Within rev-vdW-DF2 on r²SCAN+rVV10 geometries, one Al atom on free-standing monolayer 1T-ZrS2 with one S vacancy in the upper face (remark: the same calculation in r2SCAN+rVV10 missed its lab check) is found to have a binding energy (at its deepest site, against the free atom, positive if bound) of 2.65 eV, an energy relative to the free atom (at the transition state for passing through) of -0.94 eV, an energy relative to an adatom on the pristine sheet (at its deepest site) of -0.23 eV and an energy relative to an adatom on the pristine sheet (at the transition state for passing through) of 1.49 eV.